Calculated properties

With DFT (LDA), we obtain for the (110) surface of AlCu in P4/mmm (7.9 Å film) a density of states within about 0.2 eV of the Fermi energy of 0.469 states/eV per atom.
With DFT-PBE, we obtain for the (11-20) surface plane of quicksilver in P6/mmm, #191 (11.2 Å film) a density of states within about 0.2 eV of the Fermi energy of 0.175 states/eV per atom.
Calculations on the (10-10) surface plane of wurtzite cadmium(II) telluride in P63mc, #186 (8.1 Å film) with HSE06@PBE yield a CBM depth below vacuum of 3.76 eV. In experiments on CdTe (cubic, F-43m), the electron affinity is 4.4 eV.
Calculations on H(i)⁰ in Ca3GeO in Imma, #74 (30-atom cell) with DFT-PBEsol (remark: doubtful) yield a net spin magnetization integrated over the cell of 0.220 Bohr magnetons and a maximum site-projected spin moment of 0.020 Bohr magnetons.